DFT results

| compound | method | result |
|---|---|---|
| I4/mcm ditungsten boride (211) on P-4m2 InGaAs2(100) [zincblende (110)] | r²SCAN+rVV10 | shortest distance across 2.08 Å; interface dipole 0.553 eV |
| Pa-3 palladium diarsenide (110) on P4_2/nmc hafnium oxide (100) | r²SCAN+rVV10 | shortest distance across 1.84 Å; interface dipole 1.20 eV |
| P-42_1m AgYTe2(001) on P3_221 silica(10-11), fit 2 | r²SCAN+rVV10 | shortest distance across 2.05 Å |
| P6_3/mmc thallium(0001) on F-43m titanium cobalt antimonide (100) | r²SCAN+rVV10 | shortest distance across 2.57 Å; interface dipole -0.0619 eV |
| I4/mmm titanium trialuminide (101) on I4_1/a niobium dioxide (101) | r²SCAN+rVV10 | shortest distance across 1.77 Å; interface dipole 0.889 eV |
| Fm-3m lead(100) on P4_2/mnm tin dioxide (100) | r²SCAN+rVV10 | shortest distance across 2.30 Å; interface dipole -2.26 eV |
| Fm-3m lanthanum bismuthide (100) on C2/m HgCdO2(100) | r²SCAN+rVV10 | shortest distance across 2.15 Å; interface dipole -1.02 eV |
| Fm-3m iridium(111) on R-3m boron subphosphide (10-11), fit 2 | r²SCAN+rVV10 | shortest distance across 2.18 Å; interface dipole -0.397 eV |
| P4/mmm titanium aluminide (001) on P4/nmm barium hydride chloride (001) | r²SCAN+rVV10 | shortest distance across 2.53 Å; interface dipole 1.96 eV |
| Fm-3m Pd(100) on I41/a SrZnF4(001) | r²SCAN+rVV10 | shortest distance across 2.33 Å; interface dipole 0.596 eV |
| Fm-3m neodymium monotelluride (100) on R3m molybdenum disulfide (0001) | r²SCAN+rVV10 | shortest distance across 2.82 Å; interface dipole -1.86 eV |
| Cmc2_1 Gd3GaO6(110) on Cmc2_1 disilicon dinitride oxide (100), fit 2 | r²SCAN+rVV10 | shortest distance across 1.62 Å |
| I4/mcm pentamolybdenum trisilicide (110) on R-3m RbLaS2(10-11) | r²SCAN+rVV10 | shortest distance across 2.44 Å; interface dipole 2.29 eV |
| P4/mmm titanium aluminide (101) on P3_121 gallium phosphate (10-12), fit 2 | r²SCAN+rVV10 | shortest distance across 1.97 Å; interface dipole -1.65 eV |
| P6/mmm LaCu2(10-10) on P4mm BaTiO3(210), fit 2 | r²SCAN+rVV10 | shortest distance across 2.44 Å; interface dipole -0.268 eV |
| I4/mmm strontium orthotitanate (001) on Fd-3m silicon(100) | r²SCAN+rVV10 | shortest distance across 1.74 Å; interface dipole -4.12 eV |
| Pm-3m yttrium hexaboride (110) on I-42d cadmium tin phosphide (110) | r²SCAN+rVV10 | shortest distance across 1.93 Å; interface dipole 0.515 eV |
| Im-3m Ta(110) on I4/mmm Ba2ZnN2(110) | r²SCAN+rVV10 | shortest distance across 1.96 Å; interface dipole 2.99 eV |
| Pm-3m ruthenium aluminide (110) on R-3m KNdTe2(10-14), fit 2 | r²SCAN+rVV10 | shortest distance across 2.65 Å; interface dipole 1.13 eV |
| P6/mmm SrPd5(0001) on Fm-3m calcium fluoride (110) | r²SCAN+rVV10 | shortest distance across 2.43 Å; interface dipole 1.40 eV |
| P6_3/mmc titanium silicon carbide (0001) on I-42d copper gallium sulfide (101) | r²SCAN+rVV10 | shortest distance across 2.35 Å; interface dipole -0.165 eV |
| Pmna PdP2O6(010) on F-43m InAs(110) | r²SCAN+rVV10 | shortest distance across 2.16 Å |
| Pnnm nickel diantimonide (110) on C2/m cobalt monogermanide (001) | r²SCAN+rVV10 | shortest distance across 2.39 Å |
| P6_3/mcm pentatitanium trisilicide (10-10) on F-43m silicon carbide (110) | r²SCAN+rVV10 | shortest distance across 2.29 Å; interface dipole -1.41 eV |
| Fm-3m YH2(110) on I41/amd HfSiO4(101) | r²SCAN+rVV10 | shortest distance across 1.94 Å; interface dipole -0.545 eV |
| Fd-3m YPt2(110) on F-43m aluminum antimonide (110) | r²SCAN+rVV10 | shortest distance across 2.41 Å; interface dipole -0.0565 eV |
| Cmmm Ta5B6(010) on P-1 HfZrO4(001) [baddeleyite (001)] | r²SCAN+rVV10 | shortest distance across 1.49 Å |
| Fm-3m aluminum(100) on P-43m copper niobium selenide (100) | r²SCAN+rVV10 | shortest distance across 2.52 Å |
| P6_3/mmc thallium(0001) on R-3m LaSb5O12(10-11) | r²SCAN+rVV10 | shortest distance across 2.37 Å; interface dipole -1.05 eV |
| Fm-3m Co2FeGa(110) on Pnma gadolinium scandate (001) | r²SCAN+rVV10 | shortest distance across 1.92 Å; interface dipole 1.23 eV |
| Pca21 ZrO2(100) on R-3c NdAlO3(01-12), fit 3 | r²SCAN+rVV10 | shortest distance across 1.99 Å |
| Pm-3m SrHg(110) on Fd-3m carbon(100), fit 2 | r²SCAN+rVV10 | shortest distance across 2.29 Å |